When Zr2GeN (P63/mmc, No. 194) is calculated with SevenNet-l3i5 (machine-learned potential), the shear modulus (Hill average) is 64.14 GPa, the Young's modulus (Hill average) is 172.2 GPa, the elastic constant C11 is 268.3 GPa, the elastic constant C12 is 148.5 GPa, the elastic constant C13 is 144.5 GPa and the elastic constant C33 is 232.7 GPa.
We ran r2SCAN on Cs2Ba2BiSb (P-4m2, No. 115) and found that its energy of formation is -0.82 eV per atom.
We ran LMBJ on CdZn2In2O6 (R3m) and found that its mean electron mass is 0.36 electron masses.
When Cu2CdGeS2Te2 (Fmm2, No. 42) (on the lattice of Cu2CdSnS2Te2) is calculated with HSE06, the computed smallest direct gap is 0.597 eV.
When CdIn2SiO6 (R3) is calculated with HSE06, the computed smallest direct gap is 3.260 eV.
We ran r2SCAN+D3(BJ) on C2F4 (P21/c, No. 14) (at 4 GPa) and found that its volume is 10.1 Å³ per atom.
We ran optB88-vdW on NaHgTe (C2/m, No. 12) and found that its volume is 32.7 Å³ per atom.
When Ni4HgSb (C2/m, No. 12) is calculated with r2SCAN, the volume is 13.6 Å³ per atom.